Computed values

* bare TiN(100), reaction NiCp2 → Ni(C5H5)* + C5H5* (NiCp2 = bis(cyclopentadienyl)nickel) at a full inhibitor layer of butanethiol (bound by BuSH → C4H9S* + ½ H2; 5.6 per nm²), less one molecule per cell,, 1.78 nm² cell, gas at 10 Pa: transition-state theory on optB88-vdW//r²SCAN+rVV10 (remark: not checked against measurements; from a constrained structure, not a true saddle; the final products' energy is unknown; the inhibitors move aside, over an unknown barrier; the reference layer relaxed to a lower form; with estimated vibrations) log10 of the net rate per site in s⁻¹, ignoring competing reactions (150 °C) -44.0, log10 of the net rate per site in s⁻¹, ignoring competing reactions (250 °C) -35.6, log10 of the net rate per site in s⁻¹, ignoring competing reactions (350 °C) -29.8
* OH-terminated amorphous SiO2 (4.1 OH nm⁻²), bis(N,N'-diisopropylacetamidinato)manganese adsorbed on a full inhibitor layer of (dimethylamino)trimethylsilane (bound by SiMe3(NMe2) + H* → SiC3H9* + C2H7N; 2.8 per nm²), less one molecule per cell,, slab cell with a surface area of 1.45 nm²: HSE06-D3(BJ)//r²SCAN+rVV10 (remark: not checked against measurements; crowded by its periodic images; one patch of a glass that a learned potential made; the slab has a lower form) molecular adsorption energy (negative if bound) -0.96 eV
* pristine Ru(0001), bis(ethylcyclopentadienyl)ruthenium adsorbed on a full inhibitor layer of imidazole (bound by imidazole → C3H3N2* + ½ H2; 4.4 per nm²), less one molecule per cell,, supercell area 1.57 nm², p_gas = 10 Pa: transition-state theory on optB88-vdW//r²SCAN+rVV10 (remark: not checked against measurements; with estimated vibrations) log10 of the equilibrium fractional coverage by the intact molecule, ignoring reactions (250 °C) -5.4
* amorphous HfO2 slab terminated by 6.7 F per nm², reaction MoO2Cl2 → MoO2Cl* + Cl* at a full inhibitor layer of (dimethylamino)trimethylsilane (bound by SiMe3(NMe2) + F* → C2H6N* + SiC3H9F; 2.5 per nm²), less one molecule per cell,, supercell area 1.19 nm², p_gas = 10 Pa: transition-state theory on ωB97M-V//r²SCAN+rVV10 (remark: not checked against measurements; one patch of a glass that a learned potential made; the slab has a lower form; with estimated vibrations) log10 of the rate constant of the reaction from the adsorbed state in s⁻¹ (400 °C) 7.3
* pristine W(110), reaction [C2H6N]* + Hf(MeCp)2Me2 → Me* + [C2H6N]Hf(MeCp)2Me (Hf(MeCp)2Me2 = dimethylbis(methylcyclopentadienyl)hafnium) at a full inhibitor layer of bis(dimethylamino)dimethylsilane (bound by SiMe2(NMe2)2 → SiC4H12N* + C2H6N*; 1.3 per nm²), supercell area 1.48 nm², p_gas = 10 Pa: transition-state theory on rev-vdW-DF2//r²SCAN+rVV10 (remark: not checked against measurements; from a constrained structure, not a true saddle; the separated products may be too high; with estimated vibrations) log10 of the net rate per site in s⁻¹, ignoring competing reactions (150 °C) -28.4, log10 of the net rate per site in s⁻¹, ignoring competing reactions (250 °C) -23.6, log10 of the net rate per site in s⁻¹, ignoring competing reactions (350 °C) -20.3
* pristine Cu(111), reaction HfCp2Me2 → HfC11H13* + CH3* (HfCp2Me2 = bis(cyclopentadienyl)dimethylhafnium) at a full inhibitor layer of butanethiol (bound by BuSH → C4H9S* + ½ H2; 6.1 per nm²), supercell area 1.48 nm², p_gas = 10 Pa: transition-state theory on r²SCAN+rVV10 (remark: not checked against measurements; a surface atom is drawn up, over an unknown barrier; from a constrained structure, not a true saddle; its electronic state is in doubt; with estimated vibrations) log10 of the prefactor of the reaction from the adsorbed state in s⁻¹ (250 °C) 12.0